Computed values

HSE06 hybrid DFT gives a pair made of a Si atom occupying an Al lattice site and a Cl atom occupying an O lattice site (Si_Al–Cl_O) in α-aluminum oxide (R-3c) (remark: shallow levels aren't counted) a maximum stable charge of 2 e.
HSE06 hybrid DFT gives a pair made of the O interstitial and a C antisite on the Si site (O_i–C_Si) in 4H-silicon carbide (remark: C_Si–O_i(+3) can rearrange into a lower defect; the host may rearrange around C_Si–O_i(+3); C_Si–O_i can rearrange into a lower defect; shallow levels aren't counted) a maximum stable charge of 3 e.
HSE06 hybrid DFT gives Al on Ge's site next to Y on Ge's site in alpha-quartz GeO2 (P3121) (remark: Al_Ge–Y_Ge can rearrange into a lower defect; the host may rearrange around Al_Ge–Y_Ge(+2); shallow levels aren't counted) a maximum stable charge of 2 e.
HSE06 hybrid DFT gives Zr on Al's site next to interstitial N in wurtzite AlN (P63mc) (remark: shallow levels aren't counted) a maximum stable charge of 2 e and a lowest stable charge state q_min of -2 e.
HSE06 hybrid DFT predicts that a pair made of a C atom occupying a B lattice site and a C atom occupying a B lattice site (C_B–C_B) in h-boron nitride (remark: shallow levels aren't counted) has a maximum stable charge of 2 e and a lowest stable charge state q_min of -1 e.
HSE06 hybrid DFT gives Al on Si's site next to a vacancy of O in α-quartz SiO2 (P3221) (remark: shallow levels aren't counted) a maximum stable charge of 1 e and a lowest stable charge state q_min of -1 e.
HSE06 hybrid DFT predicts that As on Si's site next to interstitial F in zinc-blende SiGe (F-43m) (an ordered alloy) (remark: As_Si–F_i(+2) can rearrange into a lower defect; shallow levels aren't counted) has a maximum stable charge of 2 e.
HSE06 hybrid DFT gives a pair made of a missing S atom and a C atom occupying a S lattice site (V_S–C_S) in molybdenite (molybdenum disulphide) (P6_3/mmc) (remark: shallow levels aren't counted) a maximum stable charge of 0 e and a lowest stable charge state q_min of -2 e.
HSE06 hybrid DFT gives Mg on In's site next to a vacancy of In in bixbyite In2O3 (Ia-3) (remark: Mg_In–v_In(+2) can rearrange into a lower defect; the host may rearrange around Mg_In–v_In(+2); shallow levels aren't counted) a maximum stable charge of 2 e.
HSE06 hybrid DFT gives a pair made of a missing N atom and a F atom occupying an O lattice site (V_N–F_O) in sinoite (disilicon dinitride oxide) (remark: F_O–v_N can rearrange into a lower defect; shallow levels aren't counted) a maximum stable charge of 2 e and a lowest stable charge state q_min of -2 e.
HSE06 hybrid DFT gives a pair made of a Hf atom occupying a Zr lattice site and a Cl atom occupying an O lattice site (Hf_Zr–Cl_O) in baddeleyite (zirconium dioxide) (remark: Cl_O–Hf_Zr(+3) has rearranged away from the named sites; the host may rearrange around Cl_O–Hf_Zr(+3); shallow levels aren't counted) a maximum stable charge of 3 e.
HSE06 hybrid DFT gives Hf on In's site next to Li on Zn's site in InGaZnO4 (P2/m) (an ordered alloy) (remark: shallow levels aren't counted) a maximum stable charge of 2 e and a lowest stable charge state q_min of 0 e.